First-principles data

DFT (r2SCAN) predicts that the gold gallium antimonide Au$_5$GaSb [P4/mmm] has a ħω_p (intraband, unscreened) of 6.17 eV, a minimum unscreened ħω_p over polarizations of 5.58 eV, a plasmonic figure of merit −ε′/ε″ at 633 nm of 1.2, an α$_s$ (opaque sample) of 24 %, a VLT (10 nm film) of 27 % and a spectral extent of optical hyperbolicity of 0.00 eV.

hybrid DFT (HSE06) gives Nb2 O8 Pu1 Rb3 [P-3m1, trigonal] a calculated direct gap E$_g$^dir of 3.17 eV.

DFT (r2SCAN) gives Zr4Fe2N [Fd-3m] (remark: metallic, and in good metals electrons carry most of the heat) a Pugh's ductility index (B/G) of 1.94, a longitudinal wave speed c$_L$ of 5.67 km/s, a transverse elastic wave velocity v$_t$ of 3.13 km/s, a v$_m$ of 3.49 km/s, a Debye temperature of 409 K and a glass limit of κ$_{lat}$ of 1.0 W/mK.

DFT (r2SCAN) gives the strontium cobalt zinc germanide SrCoZnGe$_2$ [I$\bar{4}$m2] a ħω_p of 1.91 eV, a Fermi velocity v$_F$ (rms) of 3.17 ×10⁵ m/s, a λ × ρ$_0$ of 44.6 ×10⁻¹⁶ Ω m², a smallest intraband plasma frequency of 1.76 eV, a largest intraband plasma frequency of 2.18 eV and a product of bulk resistivity and mean free path (ρ$_{0λ}$) along the optimal axis of 34.4 ×10⁻¹⁶ Ω m².

DFT (r2SCAN) predicts that SrMgAgAu$_2$ intermetallic [I$\bar{4}$m2] has a cell volume per atom of 22.9 Å³/atom.

DFT (r2SCAN) gives Al1 Li2 S4 Sc1 [Imma, orthorhombic] a m$_e$*[010] of 0.66 m_e, a m$_e$* along c of 0.85 m_e and an effective electron mass in the a direction of 0.99 m_e.

DFT (r2SCAN) gives Y4NiRh3 [Pmmm] an intensity reflection coefficient at 450 nm of 38 %, an intensity reflection coefficient at 550 nm of 42 %, an intensity reflection coefficient at 633 nm of 54 % and an intensity reflection coefficient at 650 nm of 56 %.

DFT (r2SCAN) predicts that Y$_3$Ga$_4$Al$_4$ intermetallic [Immm] has a cell volume per atom of 19.9 Å³/atom.